{"compound": "Mg4ZnCd3Te8", "space_group": "C2, no. 5", "method": "SCAN+rVV10", "remark": "doubtful: it includes the strain energy of another functional's geometry", "enthalpy of mixing ΔH_mix from the I-42d end members MgZnTe2 and MgCdTe2 [meV per atom]": 3.032}